Within r²SCAN, Sc12Ni6Al (Im-3) is found to have a V/N of 19.1 Å³/atom. Within r²SCAN+U, FrMnP4O12 (P21) is found to have a V/N of 14.7 Å³/atom. CaAmO(BO3) (Pnma) was studied in r²SCAN, where its V/N equals 13.7 Å³/atom. Within r²SCAN, MgPdZn4 (F-43m) is found to have a V/N of 14.5 Å³/atom.